Computed values

HSE run on Si, Nb_i, charge +2, spin 3/2, about Td symmetry, nucleus: Nb with 10 Si at 2.49 to 2.79 Å, part of the defect and with the most spin (remark: sensitive to the k-mesh) finished: Voronoi spin population of the atom = 1.305 electrons, site-projected net spin of s character (PAW sphere) = 0.010 electrons, spin-up minus spin-down p occupation in the atom's PAW sphere = 0.011 electrons, d-orbital spin population in the atom's PAW sphere = 1.101 electrons